Calculated properties

PET-OMat-S (machine-learned potential) run on intermetallic HfCr4Zn3 (space group P4/mmm, tetragonal) (remark: not the ground state) finished: formation energy = 0.28 eV/atom
PBEsol run on intermetallic ScHf3Co8 (space group R3m, rhombohedral) finished: formation energy = -0.40 eV/atom